First-principles data

We ran RPBE on r2SCAN geometries on Sn migration by the interstitial mechanism in HfN (Fm-3m) (remark: not checked against measurements) and found that its barrier to long-range 3D migration is 2.94 eV, its dissolution energy of Sn at the rate-limiting saddle point (reference: bulk tin) is 15.41 eV, its E_int − E_min, with E_int for the true interstitial and E_min for the lowest-energy form, on a host site is 2.69 eV and its activation energy for migration as a true interstitial, with no stop on a host atom's site is 0.39 eV. When the reactant complex of the gas-phase protolysis Hf(CH3O)Cl3 + CH3OH → Hf(CH3O)2Cl2 + HCl (singlet) is calculated with ωB97M-V//ωB97X-D3(BJ) (remark: not checked against measurements), the H − H(separated reactants) at 298 K is -82.7 kJ/mol. We ran r2SCAN on HSE06 geometries on the (H_i–Al_Zr) defect complex in ZrHfO4 (Pc, No. 7) (polar orthorhombic phase, Hf and Zr in alternate (001) planes, charge -1, spin 1/2, about C1 symmetry, nucleus: Zr with 7 O at 2.06 to 2.28 Å, 3.47 Å from the atom with the most spin) (remark: not checked against measurements; this charge is never the stable one) and found that its ⁹¹Zr nuclear quadrupole coupling constant (NQCC) is -17.4 MHz. When an Al vacancy close to the SiO2/Al0.25Ga0.75N interface for the two polar orientations of Al0.25Ga0.75N (3.9 Å into the Al0.25Ga0.75N from interface 2, the N face, (000-1), of Al0.25Ga0.75N against SiO2, at a site bonded to 4 N) is calculated with TASK (remark: one site in one model; not converged with the cell's size; the same calculation in HSE06 missed its lab check), the thermodynamic charge-state transition energy (0/-2) from the valence band top of Al0.25Ga0.75N is 1.15 eV. When an In atom (bonded to 5 O; 3.55 Å from the defect) at an O vacancy with one H 4.1 Å away (charge -1; as H on metal; the missing O was bonded to 1 In and 2 Ga; the metals nearest to the vacant site are In at 1.6 Å, In at 1.6 Å, In at 2.9 Å, In at 3.2 Å and Ga at 3.5 Å) in amorphous indium-gallium oxide (2:1 In:Ga) is calculated with LAK on r2SCAN geometries (remark: such values missed their lab check, which had only other elements; a learned potential made the glass; metals trap two of the electrons, and in HSE06 such forms are almost never as stable as charge +1), the ¹¹⁵In quadrupolar coupling constant C_Q is -218 MHz. When an ordered monolayer of the alcohol C12H26O (R-OH → RO* + H*, R = dodecyl, H* on a surface anion) on bare wurtzite ZnO(10-10) (3.98 molecules per nm², 2 per cell) is calculated with BEEF-vdW on rev-vdW-DF2 geometries (remark: not checked against measurements; protons moved, so the layer isn't quite the equation's product), the grafting energy per molecule from the vapour onto the ungrafted surface (favourable when negative) is -1.89 eV. We ran DFT (r2SCAN) on Hf at the (10-12)[1-210] symmetric tilt grain boundary in hcp Ru (most stable site, one solute atom per 0.69 nm²) and found that its minimum Hf-Ru distance from the solute is 2.63 Å, its net atomic charge of the Hf solute (Bader) is 1.66 e and its Voronoi atomic volume of segregated Hf is 15.7 Å3. When N incorporated interstitially just under the mixed Al–Ni termination of NiAl(110) (the most weakly bound atom of an adsorbed layer of 10.0 N atoms/nm² (7 per cell), with the others left on the surface, most stable site 2.15 to 4.3 Å deep) is calculated with rev-vdW-DF2 (remark: this method missed its lab check on pure metals; the layer reconstructs the surface, and other reconstructions may be lower; reference state: metastable, as a structure with a displaced host atom lies over 1 eV lower), the energy relative to adsorbed N is 0.97 eV. We ran hybrid DFT (HSE06) on the (Ga_Al–C_O) defect complex in alpha-Al2O3 (charge 0, spin 1, about C1 symmetry, nucleus: O with 4 Al at 1.85 to 2.05 Å, 2.59 Å from the atom with the most spin) and found that its ¹⁷O principal hyperfine coupling constant (smallest in magnitude) is -8.20 MHz, its ¹⁷O principal hyperfine coupling constant (middle by magnitude) is -8.58 MHz, its principal component of A(¹⁷O) with the largest absolute value is -21.9 MHz and its core contribution to the ¹⁷O Fermi contact term is 3.37 MHz. When the reaction Zr(C2H5)2* + 2 F* → Zr vacancy + ZrF2(C2H5)2(g) at a top Zr atom (originally bonded to 6 F) on ZrF4 in the amorphous phase (1.39 nm² cell) is calculated with r2SCAN+rVV10 (remark: not checked against measurements; one site of one small amorphous model), the E_des(etch product) is 2.99 eV. When gaseous CHCl2I (name: dichloroiodomethane) is calculated with binary-encounter-Bethe (BEB) theory on Hartree-Fock orbitals with an ωB97M-V threshold (remark: this method missed its lab check), the maximum total electron ionization cross section σ_max is 13.1 Å². We ran HSE06 ΔSCF on r2SCAN+rVV10 geometries on a Cl atom (in Cl2Si; bonded to Si; accepting an H bond from O; one of 2 alike) of the adsorbed product of the step O-H* + O-SiCl3* → (O)2SiCl2* + HCl (earlier: SiCl4 binds at O-H and loses Cl as HCl) on α-cristobalite SiO2(101) with 4.9 Q³ silanols/nm² (coverage 0.61 per nm²) (remark: its lab check passed, but had no case like this; the product may have lower forms) and found that its Cl 2p3/2 core-level binding energy (CLBE, from the surface's pre-adsorption vacuum level, aligned to one measured peak) is 206.47 eV. When intact adsorbed HBr on amorphous HfO2 surface at a coverage of 6.7 F atoms per nm² (coverage 0.84 per nm²) is calculated with r2SCAN on r2SCAN+rVV10 geometries (remark: one small patch, and a learned potential made the glass; the surface is metastable, as it has a lower form; at best metastable, as a reacted form is lower; a bond of the surface opens), the adsorbate-induced vacuum level shift relative to the adsorbate-free surface is 0.17 eV. When interstitial H in amorphous In2O3 (in cells of 150 atoms) (mean over sites, Fermi level at the conduction band minimum, against ½H2) is calculated with hybrid DFT (HSE06) (remark: a learned potential made the glass; not checked against measurements; some of its traps are shallow in r2SCAN, and may ionise in a larger cell), the formation energy at charge -1 is 1.34 eV. When the reaction Ta((CH3)3CN)(N(CH3)2)N* + H* → Ta((CH3)3CN)N* + HN(CH3)2* on N-terminated ε-TaN(10-11) is calculated with RPBE//rev-vdW-DF2 (remark: this method puts whole depositions too far uphill), the reaction energy for separately adsorbed reactants and products is 0.75 eV. We ran G0W0@ωB97X-D3(BJ)//ωB97X-D3(BJ) on gaseous InH(NH3) (name: amminehydridoindium) and found that its ionisation energy of occupied level 1, counted from the highest, degenerate levels grouped is 7.1 eV. When SiH3Cl* dissociating to SiH3* + Cl* on Co/Si-terminated CoSi(100) at 3.2 Me-amd/nm² (1.56 nm² cell, Me-amd: N,N'-dimethylacetamidinate) is calculated with harmonic transition-state theory on RPBE//rev-vdW-DF2 (remark: the layer rearranges into a lower form than its reference; the layer has a lower arrangement that the search missed), the log10 of the reverse rate constant in s⁻¹ at 300 °C, per site at unit coverages is -0.5. When Fe on La's site in hexagonal La2O3 (P-3m1) (net spin 5 μB at charge 0 and 4 μB at charge -1) is calculated with HISS (remark: one vibration describes it poorly; the host also self-traps holes; such values missed their lab check), the FWHM at 0 K of the luminescence from hole capture by a centre of charge -1 is 0.41 eV. We ran transition-state theory with Eckart tunneling on PW6B95-D3(BJ)//ωB97X-D3(BJ) on the gas-phase ligand exchange Cu(acac)2 + SiH(CH3)3 → CuH(acac) + Si(CH3)3(OC(CH3)(CHC(CH3)(O))) (acac: acetylacetonate) (remark: not checked against measurements) and found that its common logarithm of the high-pressure limiting rate coefficient in cm³ molecule⁻¹ s⁻¹ at 100 °C is -27.8, its common logarithm of the high-pressure limiting rate coefficient in cm³ molecule⁻¹ s⁻¹ at 200 °C is -25.2, its common logarithm of the high-pressure limiting rate coefficient in cm³ molecule⁻¹ s⁻¹ at 300 °C is -23.5 and its common logarithm of the high-pressure limiting rate coefficient in cm³ molecule⁻¹ s⁻¹ at 400 °C is -22.2. When the gas-phase proton-transfer reaction SiCl(CH3)3 + CH3CH2OH → SiCl(CH3)2(OCH2CH3) + CH4 is calculated with transition-state theory with Eckart tunneling on r2SCAN-D4//ωB97X-D3(BJ) (remark: the same calculation in ωB97M-V missed its lab check on rates), the common logarithm of the high-pressure limiting rate coefficient in cm³ molecule⁻¹ s⁻¹ at 100 °C is -35.2, the common logarithm of the high-pressure limiting rate coefficient in cm³ molecule⁻¹ s⁻¹ at 200 °C is -31.0, the common logarithm of the high-pressure limiting rate coefficient in cm³ molecule⁻¹ s⁻¹ at 300 °C is -28.2 and the common logarithm of the high-pressure limiting rate coefficient in cm³ molecule⁻¹ s⁻¹ at 400 °C is -26.2. When a 4-atom Co cluster on β-Si3N4(10-10) with 4.5 NH2 and 4.5 NH per nm² (lowest form found, unreacted with the surface) is calculated with DFT-PBEsol (remark: the same calculation in r2SCAN+rVV10 missed its lab check; an atom lies within the surface), the per-atom energy with the bulk metal as zero is 2.47 eV, the E_bind per atom, free-atom reference (positive = stable) is 3.35 eV and the E_2 + E_2 − E_N (adsorbed clusters, N the total number of atoms) is 3.07 eV. When interstitial Hf in amorphous Ru50Ti50 (relaxed from the largest voids, mean over sites) is calculated with DFT (r2SCAN) (remark: a learned potential made the glass), the Bader effective charge of Hf at the easiest hop's saddle, positive for electron loss is 1.21 e, the volume enclosed by the zero-flux surfaces around Hf at the lowest-barrier hop's saddle point is 15.0 Å3, the magnetic moment of Hf at the saddle point of the lowest-barrier hop is 0 Bohr magnetons and the nearest-neighbor distance of Hf at the saddle point of the lowest-barrier hop is 2.52 Å. We ran TASK on r2SCAN geometries on InSb (F-43m) at a substitutional Zn doping level of 4.5×10²⁰ cm⁻³ (In-site dopant fraction x = 3.12%) (periodic array of neutral dopants, at the undoped r2SCAN+rVV10 lattice, no spin-orbit coupling) (remark: not checked against measurements) and found that its depth of the Fermi level below the VBM (pristine host, same hole density, compensating jellium) is 0.210 eV. We ran HSE06 ΔSCF on r2SCAN+rVV10 geometries on a C atom (in C2H6N; bonded to 3 H and N; one of 2 alike) of the adsorbed product of the step Ti(NMe2)4 → Ti(NMe2)3* + NMe2* on clean GaAs(110) (coverage 0.74 per nm²) (remark: its lab check passed, but had no case like this; the product may have lower forms) and found that its C 1s core-level binding energy (CLBE, from the surface's pre-adsorption vacuum level, aligned to one measured peak) is 290.00 eV. We ran HSE06-D3(BJ) on r2SCAN+rVV10 geometries on a bilayer of GaSe-type Ga2SeTe (Se-Ga-Ga-Te from the bottom) on SnSe2 midway between AbC AbbA and AbC BccB stacking (sites lettered from the bottom, anions in capitals, strained to a common lattice) (remark: not checked against measurements; sensitive to the layer spacing, which this method didn't relax) and found that its energy relative to AbC AbbA stacking is 33.24 meV per unit cell. We ran DFT (r2SCAN) on the point defect C_O in monoclinic ZrO2 (on the O site with 3 Zr neighbours at a mean 2.09 Å, net spin 2 μB at charge +2 and 1 μB at charge +1, in a metastable form at charge +1) (remark: one charge is never the lowest (negative U); the spin is unsure) and found that its mass-weighted displacement ΔQ between charge states +2 and +1 is 2.07 amu^½ Å and its maximum atomic displacement between charge states +2 and +1 is 0.14 Å. We ran r2SCAN+rVV10 on the short-circuited W(110)/Pca2_1-HfO2(001)/W(110) heterostructure (8 cation planes thick, bcc W strained to fit the film, abrupt single-domain model, polarization counted from cubic fluorite, with 1/2 O removed for each outermost cation at its top interface, polarized toward the top interface, planes counted from the interface that the polarization points away from) (remark: not checked against measurements) and found that its average Bader charge of the cations in cation plane 7 is 2.64 e and its average Bader charge of the cations in cation plane 8 is 2.08 e. When an O atom (bonded to 2 In and 1 Ga at 1.85 to 2.20 Å) in amorphous In-Ga oxide (In:Ga = 1:2) (defect-free, quenched sample 7) is calculated with r2SCAN with semicore states (remark: such values missed their lab check; a learned potential made the glass), the ¹⁷O QCC (C_Q) is 4.66 MHz. We ran RPBE on bulk diffusion of magnesium in bcc molybdenum (remark: the same calculation in r2SCAN missed its lab check) and found that its overall diffusion activation energy (migration plus any defect formation) is 3.86 eV. When the reaction As-Se + H2 → As-H + H-Se of one molecule with one As-Se bond in glassy As2Se3 (at one 2.45 Å bond picked as typical, with the attacked As bonded to 3 Se, and the leaving Se to 2 As at an angle of 85° to the bond) is calculated with r2SCAN+rVV10 (remark: this method missed its lab check on reaction energies; a learned potential made the glass), the overall reaction energy from the free gas molecule and guest-free glass to the product (negative if downhill) is 0.45 eV. When the point defect P_i in rhombohedral perovskite AlLaO3 is calculated with r2SCAN with HSE06 band edges (remark: a lower state may be missing; r2SCAN misplaces the host's 4f levels; an unsure finite-size correction; the host's gap may be too narrow), the (+5/+3) CTL above the VBM is 2.00 eV and the (+5/+3) CTL below the CBM is 3.32 eV. We ran DFT (r2SCAN) on the hydrogen-containing Σ = 5 (001) twist boundary in face-centred cubic Ir (interstitial, 2.71 solute atoms per nm²) and found that its minimum H-Ir internuclear distance is 1.86 Å, its Bader partial charge on the H solute is -0.11 e and its additional expansion perpendicular to the boundary plane vs. the clean boundary is 0.05 Å.